According to DFT (PBEsol), the (100) surface of CrB-type VB [Cmcm] (4.5 Å film) has a WF of 4.19 eV.
According to DFT (r2SCAN), neutral neon in an interstitial position in AsO$_{3}$Sc [R3m] (cell size N$_{atoms}$ = 35) has a computed largest energy gap near the Fermi level of 4.646 eV and a computed gap between the highest occupied and lowest unoccupied levels of 4.646 eV.
At the DFT (PBEsol) level, a neutral Mn-on-Co antisite in MnCoPdNi [P42/mmc] (32-atom cell, from the pure elements) shows a formation enthalpy of 0.15 eV.
According to HISS, ScFe4Si2 [P42/mnm] has a DOS within ~0.4 eV of E$_{F}$ of 0.353 states/eV per atom, a spin polarization near E$_{F}$ of -16.82 % and a largest single-site spin moment (m$_{max}$) of 2.850 μ_B.
According to MS-PBEl, the (110) surface of Ru3ZnSi2 [P4/mmm] (8.2 Å film) (remark: doubtful: it includes the strain energy of another functional's geometry) has a γ$_{surf}$ of 2.14 J m-2.
At the hybrid DFT (HSE06) level, antimony at the bismuth position in Bi$_{2}$MoO$_{6}$ [P4$_{2}$/mnm] (1 out of 8) shows a computed largest energy gap near the Fermi level of 1.814 eV and a computed gap between the highest occupied and lowest unoccupied levels of 1.814 eV. As measured, undoped Bi2MoO6 (orthorhombic Aurivillius, Pca21) has an optical gap of 2.7 eV (approximate).
According to PET-MAD-S 1.6 (machine-learned potential), AgAlCd$_{2}$S$_{4}$ [I-42m] has an enthalpy of formation of -0.89 eV per atom.
At the BEEF-vdW level, the (001) surface of Mo2VO6 [P42/mnm] (8.3 Å film) (remark: doubtful: it includes the strain energy of another functional's geometry) shows a γ$_{surf}$ of 1.17 J m-2.
At the DFT (r2SCAN) level, Ga$_{2}$PdRu [P4/mmm] shows a DOS within ~0.2 eV of E$_{F}$ of 0.227 states/eV per atom and a ⟨v$_{F}$⟩ of 7.799 10⁵ m/s.
According to hybrid DFT (HSE06), neutral antisite strontium on the barium sublattice in BaCuSr$_{2}$ [R3m] (relative to the pure elements, supercell of 28 atoms) (remark: doubtful: it includes the strain energy of another functional's geometry) has a formation enthalpy of 0.00 eV.
According to vdW-DF3-opt1, Al$_{3}$Au$_{2}$Hf$_{2}$RhZr [Amm2] (remark: doubtful: it includes the strain energy of another functional's geometry) has an enthalpy of formation of -0.74 eV per atom.
At the DFT (r2SCAN) level, a neutral missing nitrogen atom (site 3 of 4) in AsB$_{3}$N$_{2}$ [P3m1] (relative to the pure elements, supercell of 48 atoms) shows a formation enthalpy of 5.71 eV.
According to MS-PBEl, Al$_{6}$Nb$_{2}$Rh$_{3}$W [Cmmm] has an enthalpy of formation of -0.67 eV per atom.
According to DFT (PBEsol), TiCr3C2Si2 [P3m1] has a cell parameter a of 2.895 Å and a c lattice constant of 11.94 Å.
According to DFT (PBEsol), ZrTiCo2Ni12 [I4/mmm] has a shear sound speed (polycrystalline) of 3.193 km s⁻¹ and a θ$_{D}$ from elastic constants of 475.2 K.
At the GW (G0W0 from PBE) level, the (11-20) face of AuClCsRb [R3m] (slab thickness = 7.2 Å) (remark: doubtful) shows a computed bandgap energy of 5.41 eV.